Simulation summary

formula  space group  system  theory  density of states within about 0.2 eV of the Fermi level [states/eV per atom]
Sc2Si3  Fdd2  (100) surface, 4.5 Å film  DFT-LDA  0.725